CsFe$_2$As$_2$ (I4/mmm); DFT (r2SCAN); volume: 24 Å³ per atom
Na$_3$CaFe$_2$(PO$_4$)$_3$ (C2/c); r²SCAN+U; density: 3.46 g/cm³; energy above competing phases: 19 meV/atom